Computed values

* NiBi2SnO6 (space group Cm): GGA-PBE (remark: not the ground state) mean distance from the Ni site to its 3 nearest neighbours 1.997 Å
* Ni2OTe (space group P21/m): GGA-PBE mean distance from the Ni site to its 3 nearest neighbours 2.155 Å